r²SCAN predicts that SnRuK2H6 (Fm-3m, cubic) has an energy of formation of -0.06 eV/atom.
r²SCAN gives CuPdTe2I (Pnma) an energy of formation of -0.23 eV/atom.
r²SCAN gives Ti4P3S (P-3m1) an energy of formation of -1.35 eV/atom.
r²SCAN predicts that RuZr6Si2 (P-62m, hexagonal) has an energy of formation of -0.60 eV/atom.
r²SCAN gives HgAu3 (P-3m1, trigonal) an energy of formation of 0.06 eV/atom. As measured, HgAu3 (phase not stated) has a formation enthalpy of -2.5 kJ/mol.
r²SCAN gives Mg2Hg (I4/mmm) an energy of formation of -0.16 eV/atom. In the lab, Mg2Hg (phase not stated) shows a formation enthalpy of -0.276 eV/atom (298 K, Knudsen effusion mass spectrometry).
r²SCAN gives CuCaLiSiS4 (I-4, tetragonal) an energy of formation of -1.26 eV/atom.
r2SCAN+U gives MnF2 (Pca21) an energy of formation of -2.95 eV/atom. When MnF2 (P42/mnm) is measured, the formation enthalpy is -190 kcal/mol (298 K).